Calculated properties

Fe3Co2Ni7 (Amm2, no. 38), +2% uniaxial deformation along [001] by GGA-PBEsol → distance from Fe to its farthest first-shell neighbor 2.535 Å, average transverse strain -0.576 %
Mn3FeP4 (Pm, no. 6), under biaxial strain of +1.5% in the (010) plane by GGA-PBE → distance from Fe to its farthest first-shell neighbor 2.378 Å, strain perpendicular to the (010) plane -2.288 %
FeNiB2 (Amm2, no. 38), under biaxial strain of -0.5% in the (001) plane by GGA-PBEsol → distance from Fe to its farthest first-shell neighbor 2.118 Å, strain perpendicular to the (001) plane 0.388 %
FePtNi6 (Cmcm, no. 63), under biaxial strain of +1.5% in the (010) plane by GGA-PBEsol → distance from Fe to its farthest first-shell neighbor 2.548 Å, strain perpendicular to the (010) plane -1.051 %